formula  space group  theory  remark  harmonic mean of the directional hole effective masses [m0]
LiNbO3-type ZnGeO3  R3c  r2SCAN meta-GGA  -  2.461
PbMn2F6  #162  DFT (PBEsol)  doubtful  2.809